Simulation summary

Task: estimate the r2SCAN+rVV10 result for rhombohedral ordered Bi2Te1.5S1.5 in R3m.
Answer: distance to the next valence band 0.20 eV

Task: estimate the DFT-r2SCAN result for Rb3HoTm2O6 in C2/m.
Answer: distance to the next valence band 0.00 eV

Q: What does DFT-r2SCAN give for monoclinic Zn3Rb2O4 in C2/c?
A: The distance to the next valence band is 0.00 eV.

Task: estimate the DFT-r2SCAN result for Cu2BrCl in I-42d.
Answer: distance to the next valence band 0.00 eV

Task: estimate the r2SCAN+rVV10 result for Ba3LuYS6 in R-3c.
Answer: distance to the next valence band 0.00 eV

Task: estimate the DFT-r2SCAN result for rhombohedral Zr5Sc2O13 in R3.
Answer: distance to the next valence band 0.08 eV

Q: What does DFT-r2SCAN give for RaHfTeO6 in P-31c?
A: The distance to the next valence band is 0.14 eV.

Task: estimate the r2SCAN+rVV10 result for rhombohedral HgPbRb2Cl6 in R-3.
Answer: distance to the next valence band 0.92 eV

Task: estimate the DFT-r2SCAN result for monoclinic ordered Rb0.5Na0.5AsO3 in C2/c.
Answer: distance to the next valence band 0.00 eV

Q: What does DFT-r2SCAN give for tetragonal HoPS4 in I41/acd?
A: The distance to the next valence band is 0.00 eV.

Q: What does r2SCAN+rVV10 give for orthorhombic AuLaSrTe3 in Cmcm?
A: The distance to the next valence band is 0.00 eV.

Q: What does DFT-r2SCAN give for tetragonal La2O2Te in I4/mmm?
A: The distance to the next valence band is 0.00 eV.

Task: estimate the r2SCAN+rVV10 result for trigonal ThH2P2O6 in P-3m1.
Answer: distance to the next valence band 0.40 eV

Task: estimate the r2SCAN+rVV10 result for cubic ScTl2LiCl6 in Fm-3m.
Answer: distance to the next valence band 0.00 eV

Task: estimate the r2SCAN+rVV10 result for trigonal GaScMgCl6 in P-31c.
Answer: distance to the next valence band 0.57 eV

Q: What does r2SCAN+rVV10 give for monoclinic LaTl5Se4 in C2/m?
A: The distance to the next valence band is 0.35 eV.

Task: estimate the DFT-r2SCAN result for CaAl12O19 in P63mc.
Answer: distance to the next valence band 0.00 eV

Task: estimate the r2SCAN+rVV10 result for monoclinic KSeBr3 in P21/m.
Answer: distance to the next valence band 0.00 eV

Task: estimate the DFT-r2SCAN result for monoclinic ordered CdSiAs0.5P1.5 in C2.
Answer: distance to the next valence band 0.22 eV

Task: estimate the DFT-r2SCAN result for tetragonal ordered Sr0.5Ca0.5F2 in I41/amd.
Answer: distance to the next valence band 0.00 eV

Q: What does r2SCAN+rVV10 give for tetragonal ordered Na0.5Li0.5GaSe2 in I-4?
A: The distance to the next valence band is 0.24 eV.

Task: estimate the r2SCAN+rVV10 result for triclinic C20H26N4 in P-1.
Answer: distance to the next valence band 0.15 eV

Task: estimate the r2SCAN+rVV10 result for orthorhombic C2H9GeNO in Pnma.
Answer: distance to the next valence band 0.00 eV

Q: What does DFT-r2SCAN give for trigonal Ca3N2 in P-3m1?
A: The distance to the next valence band is 0.11 eV.